First-principles data

BaAg2Ge3 (P6/mmm) | GGA-PBEsol | ΔH_f -0.22 eV atom⁻¹